formula & symmetry & case & method & remark & result \\
\hline
one Ru atom on free-standing pristine monolayer 1H-TaS2 & - & - & rev-vdW-DF2 & not checked against measurements; a trap on the path costs more to leave & E$_{b}$ for penetration through the sheet, from the landing site 2.12 eV \\
silicon & - & platinum–oxygen complex (Pt$_{Si}$–O$_{i}$), charge +1, spin 1/2, about Cs symmetry, nucleus: Si with 4 Si at 2.35 to 2.36 Å, 5.84 Å from the atom with the most spin, mean of 2 alike & r²SCAN on HSE06 geometries & probably depends on the cell's size; the isotropic part lacks core polarization & isotropic hyperfine constant a(²⁹Si) -11.2 MHz; anisotropic ²⁹Si hyperfine constant b (A∥ = a + 2b) -3.13 MHz \\
reaction of Mo(C$_{6}$H$_{6}$)$_{2}$ gas with 12 HCOOH gas to form solid molybdenum, 24 CO(g) and 18 H$_{2}$(g) & - & - & ωB97M-V with measured sublimation enthalpies & this method missed its lab check & ΔH$_{r}$ at 298 K 16.93 eV \\
the reaction CH2C(CH)CH2* → CH2C(C)CH2* + H* on Ru(10-15) & - & - & rev-vdW-DF2 & this method missed its lab check & E$_{TS}$ − E$_{IS}$, with the adsorbed reactant as initial state 0.03 eV \\
O$_{2}$ substituting for S in freestanding monolayer 2H-MoS$_{2}$ & - & - & r²SCAN+rVV10 & - & favored charge state with the Fermi energy at the gap centre 0.00 e \\
amorphous In-Ga-O with In:Ga = 1:5 & - & Ga atom (neighbours O at 1.88, 1.90, 1.97, 1.98 and 2.04 Å; nearest metal Ga at 2.89 Å; 2.86 Å from the defect) at interstitial H (charge 0; as H on metal; nearest metals Ga at 2.2 Å, Ga at 2.9 Å, In at 3.1 Å, Ga at 3.3 Å and Ga at 3.3 Å) & HSE06 on r²SCAN geometries & a learned potential made the glass; the structure isn't a minimum in HSE06; this form is never the stable one in HSE06 & s-orbital spin population in the atom's PAW sphere -0.001 electrons; p-orbital spin population in the atom's PAW sphere -0.001 electrons; n$_{d}$↑ − n$_{d}$↓ in the atom's PAW sphere 0.000 electrons \\
Al substituting for Hf paired with an O vacancy at the 180° domain wall on (010) in polar orthorhombic (Pca2₁) HfO$_{2}$ & - & Pbca-type wall reversing the tetragonal pattern but keeping polar-layer registry, q = +1 complex involving a 3-coordinate O site, at (0, 0, 0) and (0.25, -0.25, 0.25) in the paraelectric parent cell, one per 53 Å² of wall & r²SCAN on r²SCAN+rVV10 geometries & not checked against measurements; uncorrected for its images' field, which can attract the wall & defect-to-DW binding energy (positive means attraction) -0.003 eV; abs(ΔE) between the two domains 0.342 eV \\
amorphous In-Ga-O with In:Ga = 2:1 & - & O atom (bonded to 2 In and 1 Ga; to 2 In and 2 Ga without the defect; 2.08 Å from the defect) at an O vacancy holding one H (charge -1; as H on metal; the missing O was bonded to 2 In and 1 Ga; nearest metals In at 1.4 Å, In at 1.9 Å, Ga at 2.2 Å, In at 3.4 Å and In at 3.4 Å) & DFT (r2SCAN) & such values missed their lab check; a learned potential made the glass; metals trap two of the electrons, and in HSE06 such forms are almost never as stable as charge +1 & ¹⁷O C_Q 4.51 MHz; η (EFG) 0.88 \\
cubic purple plague & Fm$\bar{3}$m & oxygen hopping between interstitial positions & r²SCAN + harmonic transition-state theory & not checked against measurements & common logarithm of the diffusion constant in m² s⁻¹ at 100 °C -11.0; common logarithm of the diffusion constant in m² s⁻¹ at 400 °C -9.3; common logarithm of the diffusion constant in m² s⁻¹ at 800 °C -8.5; Arrhenius activation energy E$_{a}$ of diffusion at 400 °C 0.28 eV; log10 D$_{0}$ (D$_{0}$ in m²/s, T = 400 °C) -7.2 \\
gaseous PhCOOH & - & name: benzoic acid & PBE0-D3(BJ)//ωB97X-D3(BJ) & this method's mean absolute error is over its lab check's limit & AEA 0.27 eV \\
the gas-phase reaction TiH4 + H2S → TiH3(SH) + H2 & - & - & transition-state theory on CCSD(T)//ωB97M-V & not checked against measurements; the reactants first form a complex; a lower saddle may have been missed; the barrier from the reactants' complex may be much higher; at the collision or kT/h limit & common logarithm of the pseudo-unimolecular rate constant in s⁻¹ at 200 °C with the co-reactant at 100 Pa 6.9; common logarithm of the pseudo-unimolecular rate constant in s⁻¹ at 300 °C with the co-reactant at 100 Pa 6.9; common logarithm of the pseudo-unimolecular rate constant in s⁻¹ at 400 °C with the co-reactant at 100 Pa 6.8 \\
amorphous In-Zn oxide (In:Zn = 2:1) & - & O atom (bonded to 2 In and 2 Zn at 2.01 to 2.15 Å), defect-free, quenched sample 1 & LAK on r²SCAN geometries & such values missed their lab check; a learned potential made the glass & ¹⁷O C_Q -1.97 MHz \\
hydroxylated monoclinic ZrO2(-111), with 4.5 bridging OH per nm² & - & reaction O-H* + Ru(EtCp)(NC4H4) → O-Ru(EtCp)* + pyrrole (Ru(EtCp)(NC4H4) = (ethylcyclopentadienyl)(pyrrolyl)ruthenium), 1.33 nm² cell, gas at 10 Pa & transition-state theory on rev-vdW-DF2//r²SCAN+rVV10 & not checked against measurements & E$_{a}$,des of the gaseous product at 250 °C (Arrhenius) 0.89 eV; log10 of the rate coefficient for desorption of the gaseous product in s⁻¹ at 250 °C 8.0 \\
gas-phase ion-pair formation e⁻ + NC4H8 → C4H7N⁺ (SMILES C1=NCCC1) + H⁻ + e⁻ & - & parent molecule: the neutral radical of the pyrrolidino ligand & CCSD(T)//ωB97X-D3(BJ) & not checked against measurements & thermochemical threshold at 0 K 9.71 eV \\
Ni3Sb & Pmmn & with the a axis shorter than b & r²SCAN with spin–orbit coupling & not checked against measurements & S$_{F}$, summed over both spins 35.0 Å⁻²; ⟨v$_{F}$⟩ 4.41 ×10⁵ m/s; density of states at the Fermi level 0.711 states/(eV atom) \\
C_Si + H near the SiO$_{2}$/Si(001) interface & - & 3.8 Å on the silicon side of interface no. 1 & DFT (r2SCAN) & one site in one model; one charge is only metastable; the same calculation in HSE06 missed its lab check & (+1/0) charge transition level above the Si VBM -0.25 eV; (0/-1) charge transition level above the Si VBM 0.79 eV \\
an isolated pair of neutral Ne and Se atoms & - & lowest electronic state found & scalar-relativistic r²SCAN & - & energy separation of the two lowest-lying electronic configurations found at an internuclear distance of 2.8 Å 0.13 eV; energy separation of the two lowest-lying electronic configurations found at an internuclear distance of 3 Å 0.07 eV \\
amorphous In-Zn-O with In:Zn = 1:1 & - & In atom (bonded to 5 O; 3.69 Å from the defect) at interstitial H (charge -1; as H on metal; nearest metals Zn at 1.7 Å, In at 1.8 Å, Zn at 2.7 Å, Zn at 2.8 Å and Zn at 2.8 Å) & DFT (r2SCAN) & not checked against measurements; a learned potential made the glass; usually not the lowest form at this charge; without the cell's charged background, about 0.2 eV higher per unit of positive charge; with the core hole its sign may differ & In 1s binding energy shift without final-state effects, relative to the In average in the defect-free film 0.36 eV; initial-state contribution to the In 1s binding energy shift, referenced to the same atom with no defect present -0.15 eV \\
reduced-density amorphous InGaZnO$_{4}$ (ρ = 4.75 g cm⁻³) & - & Zn atom (bonded to 4 O; 2.79 Å from the defect) at interstitial H (charge -1; as a hydroxyl; nearest metals Zn at 2.6 Å, In at 2.7 Å, Ga at 2.7 Å, Zn at 2.8 Å and Ga at 2.9 Å) & LAK on r²SCAN geometries & such values missed their lab check; a learned potential made the glass; metals trap two of the electrons, and in HSE06 such forms are almost never as stable as charge +1; includes a lasting rearrangement of the glass & ⁶⁷Zn quadrupolar coupling constant C_Q -11.0 MHz \\
Cu(100) with 1.0 H per nm² on its terrace & - & etch step *Cu + *H → CuH(g) (the Cu is an adatom, and takes H from the terrace), 1.01 nm² cell & rev-vdW-DF2//r²SCAN+rVV10 & not checked against measurements & E$_{rxn}$ to the isolated products 2.58 eV; ΔE$_{rxn}$ before desorption of the products 0.15 eV; desorption energy of the product molecule 2.43 eV \\
Cd-substituted wurtzite ZnO (4.17% cation-site substitution) & - & zero stress, one Zn$_{46}$Cd$_{2}$O$_{48}$ special quasirandom structure (SQS) & DFT (PBEsol) & the same calculation in r2SCAN+rVV10 missed its lab check & electronic dielectric constant in the basal plane 5.47; optical dielectric constant along the c-axis 5.50 \\
free pair of neutral nitrogen and sodium atoms & - & lowest state found, referenced to the free atoms & scalar-relativistic MP2 & not checked against measurements & interaction potential at an internuclear distance of 0.7 Å 72.83 eV; interaction potential at an internuclear distance of 0.8 Å 45.10 eV; interaction potential at an internuclear distance of 0.9 Å 29.48 eV; interaction potential at an internuclear distance of 1 Å 20.10 eV; interaction potential at an internuclear distance of 1.1 Å 14.03 eV; interaction potential at an internuclear distance of 1.2 Å 9.860 eV \\
hydroxylated β-Ga$_{2}$O$_{3}$(010) (terminal OH: 5.8 nm⁻², bridging OH: 5.8 nm⁻²) after 2.9 OH → F substitutions per nm² & - & cell area 1.37 nm² & r²SCAN+rVV10 & from a provisional projection & pre-modification mean ICOHP of the back bonds to O that survive, at surface Ga that becomes bonded to 1 added F -4.82 eV; mean ICOHP of the intact Ga–O back bonds after modification, for surface Ga bonded to 1 added F -4.86 eV \\
free pair of neutral gallium and mercury atoms & - & lowest state found, referenced to the free atoms & scalar-relativistic Hartree-Fock & not checked against measurements & interaction potential at an internuclear distance of 0.35 Å 8598.1 eV; interaction potential at an internuclear distance of 0.4 Å 5897.4 eV; interaction potential at an internuclear distance of 0.45 Å 4171.4 eV; interaction potential at an internuclear distance of 0.5 Å 2993.2 eV; interaction potential at an internuclear distance of 0.6 Å 1572.8 eV; interaction potential at an internuclear distance of 0.7 Å 881.5 eV \\